Calculated properties

Task: estimate the r²SCAN result for wurtzite AlN with 16.7% Fe on the cation sublattice (σ = 0, monodomain, single SQS configuration, Al40Fe8N48) (remark: not checked against measurements; an electronic state is unsure).
Answer: elastic constant C11 375 GPa, elastic constant C12 140 GPa, elastic constant C13 115 GPa, elastic constant C33 355 GPa and elastic constant C44 109 GPa

Task: estimate the r²SCAN result for Hf0.5Zr0.5O2 (Pca2₁) (ε_biax = -3%, (001) film, one Hf16Zr16O64 SQS, monodomain, axes: 1 long, 3 along P (P = 0 in fluorite)) (remark: not checked against measurements).
Answer: elastic constant C11 485 GPa, elastic constant C22 411 GPa, elastic constant C33 439 GPa, elastic constant C23 165 GPa, elastic constant C13 149 GPa and elastic constant C12 220 GPa